1. Li4Fe3CoO8 (#12), point defect V_O^× (site 2 of 3), 32 atoms/cell: PBEsol (remark: doubtful: the cells may be in different spin or electronic states, so their differences needn't come from the stated change) density of states within about 0.4 eV of the Fermi level 0.450 states/eV per atom, spin polarisation near the Fermi level -58.28 %, net spin moment of the cell 13.96 μB, largest spin moment on one atom 3.286 μB
2. Y4Pd3Cu (#25), point defect V_Y^× (next to 2 Cu and 5 Pd), 32 atoms/cell: HSE06 density of states within about 0.4 eV of the Fermi level 0.569 states/eV per atom
3. Sr2AuIn7 (#99): PBEsol density of states within about 0.4 eV of the Fermi level 0.308 states/eV per atom
4. Ta17CuN18 (#160): r2SCAN+SOC density of states within about 0.4 eV of the Fermi level 0.193 states/eV per atom
5. MnCoSi2 (#12): PBEsol density of states within about 0.4 eV of the Fermi level 0.387 states/eV per atom, shear modulus (Hill average) 120.6 GPa, Young's modulus (Hill average) 311.9 GPa, Poisson's ratio (Hill average) 0.294, longitudinal speed of sound in a polycrystal 7.789 km/s, transverse speed of sound in a polycrystal 4.210 km/s
6. ScZr12Al3 (#123), point defect Al_Zr^× (site 2 of 5), 32 atoms/cell: r²SCAN density of states within about 0.4 eV of the Fermi level 0.946 states/eV per atom
7. BaAu2AlSn (P4/nmm), neutral Sn-on-Au antisite (4-fold site), 30-atom cell: HSEsol density of states within about 0.4 eV of the Fermi level 0.368 states/eV per atom
8. CaMg3Al8 (P3m1), Ga substituting for Al (site 4 of 4), 1 in 24: r²SCAN density of states within about 0.4 eV of the Fermi level 0.407 states/eV per atom
9. PdTi2Ge2 (#127), point defect Pb_Ge, 25% Pb substitution: r2SCAN+rVV10 density of states within about 0.4 eV of the Fermi level 0.752 states/eV per atom
10. Ca2Ni4ZnP3 (C222), S substituting for P (5-fold site), 1 in 9: optPBE-vdW density of states within about 0.4 eV of the Fermi level 0.539 states/eV per atom
11. CaCo2SiGe (#107): optB86b-vdW density of states within about 0.4 eV of the Fermi level 0.532 states/eV per atom
12. Ti5Te4 (#87), point defect V_Te^×, 27 atoms/cell: PBEsol density of states within about 0.4 eV of the Fermi level 0.934 states/eV per atom
13. Ba6AgN (#148), point defect C_i^×, 32 atoms/cell: HSE06 density of states within about 0.4 eV of the Fermi level 0.887 states/eV per atom
14. Ti6CN2O3 (#12): HSE06 density of states within about 0.4 eV of the Fermi level 0.322 states/eV per atom
15. AuAg4Ga (#38), point defect Sn_Ga, 1 of 6 replaced: PBEsol density of states within about 0.4 eV of the Fermi level 0.272 states/eV per atom
16. Cu2ZnSnSeTe3 (#8): PBEsol density of states within about 0.4 eV of the Fermi level 0.164 states/eV per atom